Calculated properties

With r²SCAN with HSE06 band edges, we obtain for substitutional selenium on the sulfur site in arsenopyrite-type RuSbS (under the most favorable growth conditions for the defect) a formation energy with Fermi level at valence band top (charge 0) of 0.12 eV, a formation energy with Fermi level at valence band top (charge -1) of 1.79 eV and a formation energy with Fermi level at valence band top (charge -2) of 3.29 eV.
Calculations on substitutional erbium on the zinc site in cubic Zn₄B₆O₁₃ (No. 217) (under the most favorable growth conditions for the defect) with r²SCAN with HSE06 band edges (remark: further charges may be stable) yield a formation energy with Fermi level at valence band top (charge +1) of -1.99 eV.
Calculations on the (112) surface of scheelite-type LaAsO₄ (O-terminated, with O, O and O beneath) with r²SCAN yield an outer atoms move out from slab middle (O) of -0.24 Å.
With HSE, we obtain for a pair made of substitutional boron on the gallium site and the nitrogen vacancy in wurtzite GaN a binding energy (positive if they attract) (Fermi level at the valence band's top) of 1.53 eV, a binding energy (positive if they attract) (Fermi level at mid-gap) of 0.95 eV, a binding energy (positive if they attract) (Fermi level at the conduction band's bottom) of 0.84 eV and a binding energy (positive if they attract) (between neutral defects) of 0.84 eV.
With r²SCAN with HSE06 band edges, we obtain for the oxygen vacancy in brannerite-type ZnV₂O₆ (4i, frac. coords. 0.31 0 0.43, growth conditions minimizing the defect's E_form) (remark: further charges may be stable) a formation energy with Fermi level at valence band top (charge +2) of -3.60 eV and a formation energy with Fermi level at valence band top (charge +1) of -1.35 eV.
With r²SCAN, we obtain for a pair made of substitutional nitrogen on the oxygen site and substitutional phosphorus on the silicon site in alpha-quartz SiO₂ a transition level above valence band (+1/0) of 0.86 eV.
Calculations on beta-Lu₂Si₂O₇ with r²SCAN with HSE06 band edges yield a p type limit above valence band of 1.46 eV and a n type limit below conduction band of 0.75 eV.
Calculations on the scandium vacancy in rhombohedral K₄Er₃ScO₈ (No. 166) (under the most favorable growth conditions for the defect) with r²SCAN with HSE06 band edges yield a formation energy with Fermi level at valence band top (charge +1) of 4.14 eV, a formation energy with Fermi level at valence band top (charge -2) of 6.96 eV and a formation energy with Fermi level at valence band top (charge -3) of 9.06 eV.
With r²SCAN, we obtain for the (110) surface of cubic Sc₆Pd₇Al₁₆ (No. 225) (terminated by 2 Al, with 2 Sc beneath) a work function of 4.02 eV.
With r²SCAN with HSE06 band edges, we obtain for the palladium vacancy in monoclinic La₂ZnPdO₆ (No. 14) (remark: further charges may be stable) a transition level above valence band (+2/0) of 0.96 eV, a transition level below conduction band (+2/0) of 1.97 eV, a transition level above valence band (0/-4) of 1.41 eV and a transition level below conduction band (0/-4) of 1.53 eV.
Calculations on the oxygen vacancy in rhombohedral SrAl₂Sb₂O₇ (No. 155) (frac. coords [-0.0, 0.61, 0.07], Wyckoff symbol 18f) with r²SCAN with HSE06 band edges (remark: further charges may be stable) yield a unpaired electrons (charge +2) of 0.00, a unpaired electrons (charge +1) of 1 and a unpaired electrons (charge 0) of 0.00.
Calculations on the (001) surface of Pt2RhSb (P4/mmm) (ending in RhSb over 2 Pt) with r²SCAN yield a work function of 4.54 eV.
With r²SCAN+rVV10 with HSE06 band edges, we obtain for substitutional nickel on the lithium site in tetragonal Rb₅LiO₂Te (No. 123) (remark: further charges may be stable; Its formation energy is below zero at every Fermi level, so either the crystal takes up this defect in bulk, or a competing phase that would limit it isn't listed) a unpaired electrons (charge +1) of 2 and a unpaired electrons (charge 0) of 1.
With DD-RSH-CAM, we obtain for interstitial Li in ThCl4 (I41/amd) (remark: further charges may be stable) a transition level above valence band (+1/0) of 6.12 eV and a transition level below conduction band (+1/0) of 0.65 eV.
With r²SCAN+U, we obtain for a random solid solution of Mn₀.₂₅Fe₀.₇₅SiO₃ (No. 14) a formation energy of -2.53 eV/atom.
Calculations on the (011) surface of orthorhombic Ba₂RhPdIn₆ (No. 71) (terminated by half a layer of Pd, with Ba beneath) with r²SCAN yield a work function of 3.33 eV.